Crystal  Space group  Case  Method  Remark  Result
monoclinic SnHf3O8  P2, monoclinic  tantalum at the hafnium position (Ta_Hf) (site 1 of 3), 1 out of 6  AM05  doubtful: it includes the strain energy of another functional's geometry  substitutional energy 2.57 eV
Y8GaAl2  P-1  neutral Y vacancy (next to 3 Al, 1 Ga and 7 Y), 33-atom cell, from the pure elements  PBEsol  doubtful: it relaxed to a cell whose proportions differ from the given one's by over 8%  E_f 1.27 eV
tetragonal Zn7PdCa2  P-4m2, tetragonal  -  r2SCAN  doubtful  density of states within about 0.4 eV of the Fermi energy 0.372 states/eV per atom
tetragonal Ga4Au3IrLa2  P-4m2, tetragonal  neutral gold vacancy (V_Au) (5-fold site), calculated in a cell of 30 atoms  r2SCAN  -  mean outward NN displacement Δr around the defect -0.238 Å; largest displacement of a host atom 0.303 Å
monoclinic CoIr2  C2/m, monoclinic  -  r2SCAN  -  separation of the closest pair of atoms 2.570 Å
monoclinic Ge6TeSe5  Cm, monoclinic  -  PET-MAD-S 1.6 (machine-learned potential)  doubtful: it relaxed to a cell whose proportions differ from the given one's by over 8%  enthalpy of formation -0.14 eV per atom
(110)-oriented monoclinic AlCu3Ag2 surface  P2/m, monoclinic  t_film = 9.4 Å  SCAN+rVV10  -  work function 4.63 eV
monoclinic Ga5AlIn2B2P10  Cm, monoclinic  -  r2SCAN  doubtful: it includes the strain energy of another functional's geometry  enthalpy of formation -0.29 eV per atom
monoclinic As2Se3  C2/m, monoclinic  palladium at the arsenic position (Pd_As) (6-fold site), 1 out of 12  HSE06  doubtful: it includes the strain energy of another functional's geometry  substitutional energy -0.24 eV
NiAg8In5  Pm  neutral In vacancy (site 5 of 5), 28-atom cell, from the pure elements  BEEF-vdW  doubtful: it includes the strain energy of another functional's geometry  E_f 0.18 eV
triclinic Zn10Cu2Sc  P-1, triclinic  neutral zinc vacancy (V_Zn) (14-fold site), calculated in a cell of 26 atoms  HSE06  -  density of states within about 0.4 eV of the Fermi energy 0.299 states/eV per atom
monoclinic Ge11C  C2, monoclinic  aluminum at the germanium position (Al_Ge) (site 6 of 6), 1 out of 22  HSE06  -  computed largest spacing between adjacent energy levels near the Fermi level 0.454 eV; computed HOMO-LUMO gap 0.000 eV
Ca3PdNi  P21/m  -  optB88-vdW  -  cell volume per atom 24.4 Å3/atom
NiHfSc  -  (001) slab, ~8 Å thick, indexed on the ordered crystal's axes, outermost Sc replaced by Si  PBEsol  -  computed band gap Eg 0.00 eV
AuCuIn4  P4/mmm  -  r2SCAN  -  density of states within about 0.4 eV of the Fermi energy 0.337 states/eV per atom
(001)-oriented orthorhombic Ni2Nb surface  Cmcm, orthorhombic  t_film = 11.0 Å  PBEsol  -  surface energy γ 2.21 J/m^2
MoCo3  Pmmn  (100) surface, 6.0 Å film  optB88-vdW  -  computed band gap Eg 0.00 eV
cubic Al4Co8NbTi3  Pm-3m, cubic  -  MACE-MPA-0 (machine-learned potential)  -  polycrystalline transverse sound velocity 3.619 km/s; Debye temperature derived from elastic moduli 518.3 K
hexagonal V3C2Si  P63/mmc, hexagonal  neutral carbon vacancy (Vac_C), relative to the pure elements, supercell of 48 atoms  PBEsol  -  E_f 0.77 eV
monoclinic Hg9BeMg2S6Te6  Cm, monoclinic  -  PET-OMat-S (machine-learned potential)  -  cell volume per atom 30.1 Å3/atom
tetragonal Ga3Ni4Y2Si  P-4m2, tetragonal  neutral nickel vacancy (V_Ni) (site 2 of 3), relative to the pure elements, supercell of 30 atoms  r2SCAN  -  E_f 1.00 eV
Co2Al3Si  Fd-3m  neutral Al-on-Si antisite, 24-atom cell, from the pure elements  LDA  doubtful: it includes the strain energy of another functional's geometry  E_f 0.20 eV
(110)-oriented tetragonal Cu2NiMo surface  P4mm, tetragonal  t_film = 9.1 Å  PBEsol  -  density of states within about 0.2 eV of the Fermi energy 0.812 states/eV per atom
ZnGa2SnN4  Pmm2  Pb substituting for Sn, 1 in 4  HISS  -  computed HOMO-LUMO gap 1.550 eV